Computed values

| formula | symmetry | theory | calculated least direct gap [eV] |
|---|---|---|---|
| ilmenite sodium bismuthate(V) | #148 | PBE0 | 3.59 |